Calculated properties

rigid-ion Morse (force field) predicts that monoclinic Ca2Zr3O8 (C2/m, #12) has a lowest optical phonon at the zone centre (negative if imaginary) of 137.1 cm⁻¹.
SevenNet-l3i5 (machine-learned potential) gives Sc2CrCo3 (R-3m) a lowest optical phonon at the zone centre (negative if imaginary) of -51.93 cm⁻¹.
MACE-MPA-0 (machine-learned potential) predicts that Ga2Al4P3As3 (Cm) has a lowest optical phonon at the zone centre (negative if imaginary) of 64.73 cm⁻¹.
SevenNet-0 (machine-learned potential) predicts that MgLa3S (Pmmm) (remark: doubtful: it relaxed to a cell whose proportions differ from the given one's by over 8%) has a lowest optical phonon at the zone centre (negative if imaginary) of 40.49 cm⁻¹.